GGA-PBEsol gives Sr2AuAsO6 (space group C2/m) (remark: doubtful) a mean electron mass of 3.52 electron masses.

r2SCAN+rVV10 predicts that ZrTi2Se2Te4 (space group P3m1, No. 156) (+0.8% biaxial strain parallel to (0001)) has a volume of 28.1 Å³ per atom.

PBEsol+U gives ZnHfO3 (space group R3c) a mean electron mass of 0.39 electron masses.

SevenNet-0 (machine-learned potential) gives Sr2Cs2AsSb (space group P4mm, No. 99) (remark: doubtful: it relaxed to a cell whose proportions differ from the given one's by over 8%) an elastic constant C44 of 8.57 GPa, a Poisson's ratio (Hill average) of 0.271, a longitudinal speed of sound in a polycrystal of 2.651 km/s, a transverse speed of sound in a polycrystal of 1.486 km/s and an elastic Debye temperature of 137.8 K.